Simulation summary

| Crystal | Space group | Method | Bulk modulus [GPa] |
|---|---|---|---|
| YCuMg3S5 | P3m1 | r²SCAN | 74 |
| K4Pd3S2 | #164 | r²SCAN | 28 |
| SnGeO4 | #60 | r²SCAN | 225 |
| AuZnAl | #216 | r²SCAN | 107 |